DFT results

| Crystal | Functional | Remark | Activation barrier from the separately adsorbed reactants [eV] |
|---|---|---|---|
| reaction Ru(C2H5)Cp(CO)2* + O* → Ru(C2H5)(CO)2* + cyclo[CH(O)CHCHCHCH]* on Ru(0001) | optB88-vdW//rev-vdW-DF2 | the same calculation in rev-vdW-DF2 missed its lab check; only an estimate, as no saddle converged | 1.73 |